| Crystal | System | Theory | Average palladium–chlorine bond length [Å] | Pd–O(H) bond length (avg.) [Å] | Number of hydrogen bonds donated to outer-sphere water molecules | Number of H-bonds accepted from outer-shell waters |
|---|---|---|---|---|---|---|
| [PdCl3(OH)]2− in water | SP-4 geometry, singlet spin state | B3LYP-D4/C-PCM with 12 explicit outer waters | 2.361 | 2.020 | 1 | 7 |